formula & symmetry & case & functional & remark & result \\
\hline
Co3Pd2Ni3(11-20) slab & R3m & 3.8-Å-thick slab & r2SCAN+rVV10 & - & computed bandgap 0.00 eV \\
CsBeBr3 & C2/m & neutral Cs vacancy (VCs), 40-atom supercell & r²SCAN & - & average outward displacement of the defect's nearest neighbors 0.017 Å; displacement d_max of the most displaced host atom 0.165 Å \\
Ni2Cu2Al3 & R3m & (11-20) surface, 6.7 Å film & r2SCAN+rVV10 & - & density of states N(E) averaged over approximately E_F ± 0.2 eV 0.641 states/eV per atom \\
ordered Mg0.25Cd0.5Hg0.25Se & Pmm2 & - & r²SCAN & - & unit-cell edge length a 4.323 Å; cell length b 8.612 Å; unit-cell edge length c 6.096 Å \\
Ti2Fe3Pt4 & C2/m & - & HISS & - & net magnetic moment μ 1.05 μB/atom \\
NbMo2ReS8 & Pmm2 & neutral Mo interstitial (Mo_i), supercell size: 24 atoms, reference: pure elements & r2SCAN+D3(BJ) & doubtful: the cells may differ in a second way, such as a distortion that only some of them made, so their differences needn't come from the stated change & formation energy E_f 0.28 eV \\
Nb3W3Mo2 & Immm & neutral N interstitial, 32-atom cell, from the pure elements & r2SCAN+D3(BJ)-ATM & - & formation energy E_f -0.49 eV \\
galena (PbS) & Fm-3m & Pb-site Nb (NbPb), sublattice concentration 1/16 & r²SCAN & - & unit-cell edge length a 5.933 Å; avg. dopant–NN distance (6 neighbors) 2.756 Å; relative variation of the volume per atom -2.117 % \\